Calculated properties

| Compound | Symmetry | Case | Theory | Remark | Result |
|---|---|---|---|---|---|
| CaGa2O4 | Pna2_1, #33 | (100) surface plane, outermost layer O (out of 3 O), subsurface 2 O (out of 3 O) and CaO, from the bulk band edges | DFT-r2SCAN | - | ionization potential 6.94 eV |
| Ca3Ge2P4 | P21/c | P vacancy, site 4e at 0.0 0.56 0.75, in the growth that favours it most | r²SCAN with HSE06 band edges | further charges may be stable | E_f(q = +1, EF = E_VBM) 0.28 eV; E_f(q = 0, EF = E_VBM) 1.62 eV |
| TbAgAs2 | Pnma | (001) surface, ending in As over TbAgAs | DFT-r2SCAN | - | surface formation energy 1.24 J m⁻² |
| SrMg2O3 | Immm, #71 | (011) surface plane, outermost layer half a plane of Sr, subsurface O, from the bulk band edges | DFT-r2SCAN | - | ionization potential 3.69 eV |